First-principles data

| crystal | case | theory | remark | shortest interfacial Cl-In bond, adsorbate Cl to substrate In [Å] | largest Δr(Cl–H) upon adsorption [Å] |
|---|---|---|---|---|---|
| HCl adsorbed on fluorinated bixbyite In2O3(111), with 3.4 bridging F per nm² | coverage 0.56 per nm², intact | r2SCAN+rVV10 | at best metastable, as a reacted form is lower in r2SCAN+rVV10 | 3.08 | 0.005 |